{"compound": "N_O defect near the interface between amorphous Al₂O₃ and the amorphous InGaZnO₄ beneath it", "system": "a-InGaZnO₄ side, 6.6 Å from interface 2, local coordination 2 Ga + 1 In + 1 Zn", "method": "r²SCAN", "remark": "one site in one model; the glass itself may hold the carrier; includes a wider rearrangement of the stack; not converged with the cell's size; an unsure charge correction; the same calculation in HSE06 missed its lab check", "(+5/-1) charge transition level above the a-InGaZnO₄ VBM [eV]": 1.07}
{"compound": "Ga_Si defect near the interface between amorphous SiO₂ and the amorphous InGaZnO₄ beneath it", "system": "4-coordinated site (all O) in amorphous SiO₂, 1.8 Å away from interface 2", "method": "TASK", "remark": "one site in one model; one charge is only metastable; not converged with the cell's size; the same calculation in HSE06 missed its lab check", "(0/-1) charge transition level above the a-InGaZnO₄ VBM [eV]": -0.30}
{"compound": "O-deficient site (V_O) with added H close to the a-HfO₂/a-InGaZnO₄ interface", "system": "2.0 Å into the a-InGaZnO₄ from interface 2", "method": "TASK", "remark": "one site in one model; one charge is only metastable; the glass itself may hold the carrier; the passivant doesn't stay bonded at the defect; includes a wider rearrangement of the stack; its depth differs with its charge; the same calculation in HSE06 missed its lab check", "(+3/+2) charge transition level above the a-InGaZnO₄ VBM [eV]": 2.73}